Formula & Space group & Case & Theory & Remark & Result \\
\hline
Ag2ZnAlF7 & Imma & - & r2SCAN & has imaginary modes & maximum imaginary frequency in the phonon spectrum (given as negative) -25 1/cm; highest phonon frequency ω$_{max}$ 681 1/cm; highest zone-centre LO frequency 681 1/cm \\
cadmium sulphide & #186 & absolute temperature 300 K & r2SCAN+rVV10 & - & median mean free path of heat carriers 100 nm; κ-weighted median phonon speed 1.7 km s⁻¹; median relaxation time of heat-carrying phonons 57 ps \\